DFT results

RuAs3 in P-1 by HSE06 → calculated energy gap 1.5 eV
trigonal TiNb2Ru3 in P-3m1 by vdW-DF3-opt2 → calculated energy gap 0.0 eV
Ru2PtCoAl4 in P4/mmm by HSE06 → calculated energy gap 0.0 eV
orthorhombic Zr2AgAuZn4 in Amm2 by PBEsol → calculated energy gap 0.0 eV
BaMg2O3 in Immm, (100) surface, 7.1 Å film by PBEsol → calculated energy gap 2.6 eV
tetragonal Mn3Co7(101) in P4/mmm, 7.2 Å film by HSE06 (remark: not the ground state) → calculated energy gap 0.0 eV
Zr6MoWN12 in Cm by HSE06 → calculated energy gap 2.6 eV
Mo2Zn, (10-10) surface slab, about 12 Å thick ({211} on the underlying cubic axes), with W for the outermost Mo by WC → calculated energy gap 0.0 eV
orthorhombic BaCaSn(010) in Pnma, 10.5 Å film by HISS → calculated energy gap 0.8 eV
Pt2Zn4AlSi, (11-20) film, about 10 Å thick (on the ordered crystal's own axes), with Ni for the outermost Pt by HSE06 → calculated energy gap 0.0 eV
LaCu2SnSb, (110) surface slab, about 9 Å thick ({100} on the underlying tetragonal axes), with Zn for the outermost Cu by PBEsol → calculated energy gap 0.0 eV
cubic YbIn in Pm-3m by HSE06 → calculated energy gap 0.0 eV
hexagonal ordered ScTe0.5Se0.5(11-20) in P-6m2, 3.9 Å film by HSE06 → calculated energy gap 0.0 eV
WMo2NbC4 in Imm2 by PBEsol+DMFT → calculated energy gap 0.0 eV
Nb2In5, (100) surface slab, about 10 Å thick, with Al for the outermost In by HSEsol → calculated energy gap 0.0 eV
orthorhombic NaLi2AsO4 in Pmn2_1 by PBEsol → calculated energy gap 4.1 eV
tetragonal Gd2Pd2In in P4/mbm by PBEsol → calculated energy gap 0.0 eV
monoclinic LaCoN3 in C2/m by PBEsol+DMFT → calculated energy gap 0.0 eV
tetragonal Ti3Bi in I4/mcm by BEEF-vdW → calculated energy gap 0.0 eV [observed: Ti3Bi (phase not stated): band gap = 0 eV (a metal, no gap)]
orthorhombic Te2SeO7 in Pmn2_1, two-dimensional crystal, 1 layer by r2SCAN+D3(BJ) → calculated energy gap 3.7 eV
orthorhombic MoPd2Ge3(110) in Pmc2_1, 10.0 Å film by HSE12s → calculated energy gap 0.0 eV
HgAlGa3Sb4Te in Pm by PBEsol → calculated energy gap 0.0 eV
ReO3-type tungsten(VI) oxide by HSEsol → calculated energy gap 1.6 eV [observed: WO3 (monoclinic, P21/c): band gap = 2.8 eV]
trigonal CsPbTlBr6 in P312 by HSE06 → calculated energy gap 2.4 eV
cubic Au2Al(110) in Fm-3m, 17.0 Å film by HSE06 → calculated energy gap 0.0 eV [observed: bulk Au2Al (phase not stated): band gap = 0 eV (metallic, no gap)]
monoclinic GeSb2SeTe3 in Pm, two-dimensional crystal, 2 layers by rev-vdW-DF2 → calculated energy gap 0.0 eV
tetragonal MnPt4Fe5 in P4/m by rev-vdW-DF2 → calculated energy gap 0.0 eV
triclinic CaAsP2 in P-1 by SOGGA11-X → calculated energy gap 2.7 eV
cubic AgAuPdSn(110) in F-43m, 13.8 Å film by HSE06 → calculated energy gap 0.0 eV
FeIr2Pt, (100) surface slab, about 8 Å thick, with Ru for the outermost Fe by MS-B86bl (remark: doubtful) → calculated energy gap 0.0 eV
orthorhombic Cu2InSn in Pmmn by HISS+SOC → calculated energy gap 0.0 eV
AuSnAs in P3m1, (11-20) surface, 9.8 Å film by HSE06 → calculated energy gap 0.0 eV